DFT results

tetragonal Ba2Mn2OSe2F2(100) surface in I4/mmm, 6.4 Å thick by AM05 -> net moment 0.91 μB/atom
FeB-type MnB in Pnma, (001) surface, 4.1 Å film by GGA-PBE (remark: doubtful) -> net moment 0.49 μB/atom